{"formula": "O vacancy in the vicinity of the a-SiO2/a-Al2O3 interface", "case": "layer: amorphous SiO2, distance from interface 2: 1.4 Å, bonded atoms: 1 Al + 1 Si", "xc": "DFT (r2SCAN)", "remark": "one site in one model; a metastable level in HSE06; not converged with the cell's size; the same calculation in HSE06 missed its lab check", "transition level above valence band of amorphous Al2O3 (+2/+1) [eV]": 2.75, "transition level above valence band of amorphous Al2O3 (+1/0) [eV]": 1.73}